Simulation summary

With r²SCAN, we obtain for MgHg3S2Te2 (#6) (+0.8% biaxial strain in the (001) plane) an atomic volume of 30.1 Å3/atom.
Calculations on BaSrO4 (#65) (+1% biaxial strain in the (100) plane) with PBEsol+D3 yield an atomic volume of 15.1 Å3/atom.
Calculations on HfTa2Nb3N6 (#187) with r²SCAN yield an atomic volume of 10.8 Å3/atom.
Calculations on Zn2Si2PAs3 (C2) (+1% biaxial strain in the (001) plane) with r²SCAN yield an atomic volume of 21.1 Å3/atom.